DFT results

At the rev-vdW-DF2 level, the band of the wag of SiH2 bonded to C and Ge (mixed with the rock of CH3 bonded to Si; one mode per cell) at the reacting site after the step SiH3CH3(g) → SiH2CH3* + H* (at neighbouring atoms of two dimers in one row (bare Si and bare Ge)) on clean Si(001)-2×1 (2.4 nm² cell) (remark: the product may have lower forms) shows a harmonic wavenumber of 645 cm-1.